the reaction cyclo[CCCH2CHCCHCHCH]* → cyclo[CCCHCHCCHCHCH]* + H* on Rh(100) was studied in optB88-vdW//rev-vdW-DF2 (remark: not checked against measurements), where its reaction energy relative to isolated adsorbed species, without coadsorbate interactions equals 0.13 eV.
the reaction Ir(CH2CCH2)(CO)3* → Ir(CO)3* + CH2CCH2* on Ir(111) precovered with 6.2 CH3C per nm² (1.61 nm² cell) was studied in optB88-vdW//rev-vdW-DF2 (remark: this method puts whole depositions too far uphill; an adsorbed state may be short-lived), where its reaction energy relative to isolated adsorbed species, without coadsorbate interactions equals -0.68 eV.